{"formula": "uncovered Mo(100) substrate", "case": "recoil ejection of Mo from the surface, kick 25° from the outward normal at a random open azimuth to the Mo atom, which has 9 Mo-Mo bonds to the surface and is outermost, 0.79 nm² cell at 0 K", "xc": "r²SCAN", "mean length of its Mo-Mo bonds to the surface before the kick [angstrom]": 2.92, "net atomic charge from Bader analysis of the Mo atom about to be kicked [e]": -0.09, "avg. Bader charge (bonded Mo neighbors, pre-kick) [e]": -0.02}